First-principles data

2D heterostructure PtSe2/ZrNCl by r2SCAN+rVV10 with HSE06 band edges (remark: this method failed a lab check: barrier for holes) → valence-band edge of the bottom layer above that of the top layer -1.57 eV